Calculated properties

According to PET-OMat-S (machine-learned potential), NbTiSi4 in Amm2 has a shear modulus (VRH average) of 88.38 GPa, a Hill-averaged Young's modulus of 220.0 GPa, a Poisson's ratio (Voigt–Reuss–Hill average) of 0.245, a polycrystalline P-wave velocity of 7.412 km s⁻¹, a polycrystalline transverse sound velocity of 4.310 km s⁻¹ and a θD from elastic constants of 580.9 K. According to r2SCAN meta-GGA, TaNbRu3 in Cmcm has a calculated density of 12.27 g/cm3, an average nearest-neighbor distance ⟨dNN⟩ of 2.617 Å, a cell parameter a of 4.485 Å, a lattice parameter b of 15.53 Å, a unit-cell parameter c of 4.486 Å and an average distance from Ta to its 8 nearest neighbors of 2.683 Å. According to DFT (PBEsol), Ti3SnO8 in P-43m (remark: without LO-TO splitting) has a highest optical phonon frequency at Γ of 759 cm^-1. According to HSE06 hybrid DFT, InMgF3 in Pm-3m, cubic has a theoretical minimum direct energy gap of 4.103 eV. According to r2SCAN meta-GGA, YZnSn2 in P4/nmm, tetragonal has a frequency of the lowest Γ-point optical mode (negative values denote imaginary frequencies) of 50.42 cm^-1. At the r2SCAN meta-GGA level, Ga2Al3P4As in Imm2, orthorhombic shows a theoretical minimum direct energy gap of 1.878 eV. According to r2SCAN meta-GGA, ScZrV2As2 in I4mm, tetragonal (remark: without LO-TO splitting) has a highest optical phonon frequency at Γ of 304 cm^-1. According to OFR2, Au2Ag5 in C2/m, monoclinic has a N(E) within ~0.2 eV of EF of 0.259 states/eV per atom. As measured, YCuO2 (phase not stated) at ambient pressure has an optical gap of 3.5 eV. At the PBE0 level, 2H-YCuO2 in P63/mmc (at 5 GPa) shows a theoretical band gap of 4.9 eV. Measurements on unstrained RuO2 (rutile, P42/mnm) find a highest zone-centre phonon of 715 cm⁻¹ (B2g, highest of Raman-active modes only, Raman scattering). According to GFN1-xTB (tight binding), RuO2 in P42/mnm, tetragonal (biaxially strained by -1.5% in the (001) plane) (remark: without LO-TO splitting) has a highest optical phonon frequency at Γ of 575 cm^-1. At the DFT (PBEsol) level, K2PbHfTe4 in P2/m (at 2 GPa) (remark: without LO-TO splitting) shows a highest optical phonon frequency at Γ of 171 cm^-1. According to r2SCAN meta-GGA, RbNa2H2F in I4/mmm, tetragonal has a frequency of the lowest Γ-point optical mode (negative values denote imaginary frequencies) of -89.44 cm^-1, an average ε∞ of 2.535, a directionally averaged long-wavelength refractive index of 1.592 and a birefringence n∥ − n⊥ relative to the optic axis of -0.043. At the DFT (PBEsol) level, Ti8Al2BiSb in P-1, triclinic shows a polycrystalline P-wave velocity of 5.782 km s⁻¹, a polycrystalline transverse sound velocity of 3.228 km s⁻¹ and a θD from elastic constants of 414.4 K. At the DFT (PBEsol) level, ordered Ga0.625Al0.375N in P3m1, trigonal (remark: without LO-TO splitting) shows a highest optical phonon frequency at Γ of 820 cm^-1. According to r2SCAN meta-GGA, 2H delafossite CuAlO2 (biaxially strained by -1% in the (11-20) plane) has a theoretical minimum direct energy gap of 2.834 eV. According to r2SCAN meta-GGA, CaMo2O5 in P21/m, monoclinic (biaxially strained by +3% in the (100) plane) has a maximum distance from Ca to its first-shell neighbors of 2.461 Å and an out-of-plane strain normal to (100) of -3.251 %. At the HSE06 hybrid DFT level, RhPt3Zn4 in P4/mmm shows a theoretical band gap of 0.0 eV. According to DFT-LDA, CaO3 in Aea2, orthorhombic (biaxially strained by +0.5% in the (001) plane) has a mean atomic volume of 11 Å^3/atom. According to HSE06 hybrid DFT, GePtO4 in I41md has a theoretical band gap of 2.8 eV. At the vdW-DF-cx level, InAlSSe in Pm, monoclinic shows a mean atomic volume of 26 Å^3/atom. At the BEEF-vdW level, Rb2PbZnF6 in Fm-3m, cubic shows a mean atomic volume of 19 Å^3/atom. At the r2SCAN+SOC level, CuGeAsTe in R3m, rhombohedral (cell parameters taken from CuSiAsTe) shows a N(E) within ~0.2 eV of EF of 0.240 states/eV per atom and an average vF of 4.325 10⁵ m/s. At the r2SCAN+SOC level, TaGe2 in P4/nmm shows a N(E) within ~0.2 eV of EF of 0.358 states/eV per atom. According to rVV10, Ge2Bi2S5 in P-3m1, trigonal has a bulk modulus B0 of 44 GPa. According to LAK, La3Sn in Pm-3m, cubic has a N(E) within ~0.4 eV of EF of 1.106 states/eV per atom. At the rVV10 level, ZnGa2GeO6 in P-3m1, trigonal shows a formation enthalpy of -1.7 eV per atom. At the DFT (PBEsol) level, Li5CuO4 in C2/m, monoclinic (ε_biax = -1.5% in the (100) plane, all other strains zero) shows a strain energy of 2.736 meV/atom and an average in-plane stress (tensile positive) of -3.218 GPa. According to DFT (PBEsol), K5H4F in C2/m has a formation enthalpy of -0.7 eV per atom. At the rev-vdW-DF2 level, Hf2TiS2Se4 in P3m1, trigonal (remark: doubtful: it includes the strain energy of another functional's geometry) shows a formation enthalpy of -1.4 eV per atom. According to DFT (PBEsol), Rb2CaCd2O4 in C2/m, monoclinic has an electron band mass of 0.39 m₀. At the HSE06 hybrid DFT level, InGa2P3 in I-4m2, tetragonal shows a theoretical minimum direct energy gap of 2.103 eV. At the PET-OMat-S (machine-learned potential) level, AlLaRu2Ge2 in P4mm, tetragonal shows a frequency of the lowest Γ-point optical mode (negative values denote imaginary frequencies) of 89.75 cm^-1.